DFT results

| crystal | theory | result |
|---|---|---|
| Si-terminated hexagonal MoSi₂(101̄1) with adsorbed MoO₂Cl₂ | rev-vdW-DF2 | nearest surface Si distance from adsorbate Mo 2.54 Å; shortest Mo-Mo bond length at the adsorbate/surface interface 2.85 Å; nearest surface Si distance from adsorbate Cl 2.15 Å; nearest surface Si distance from adsorbate O 1.69 Å; nearest surface Mo distance from adsorbate O 2.15 Å; r_max(Mo–Cl), adsorbate-internal bonds 2.77 Å |
| MoOI₄/Mo₃Si(110) (Si-terminated) | rev-vdW-DF2 | nearest surface Si distance from adsorbate Mo 2.56 Å; shortest Mo-Mo bond length at the adsorbate/surface interface 2.56 Å; nearest surface Mo distance from adsorbate I 2.80 Å; nearest surface Si distance from adsorbate I 2.59 Å; nearest surface Si distance from adsorbate O 1.70 Å; nearest surface Mo distance from adsorbate O 2.13 Å |
| MoH2(cyclo[CCHCHCHCH])Cp adsorbed on Si-terminated Mo5Si3(110) | rev-vdW-DF2 | nearest surface Si distance from adsorbate Mo 2.59 Å; shortest Mo-Mo bond length at the adsorbate/surface interface 3.24 Å; nearest surface Mo distance from adsorbate C 2.24 Å; nearest surface Mo distance from adsorbate H 1.91 Å; nearest surface Si distance from adsorbate H 1.78 Å; r_max(Mo–C), adsorbate-internal bonds 2.34 Å |